HfPtS2Se2 in Imm2 / DFT (PBE) / formation energy -0.83 eV per atom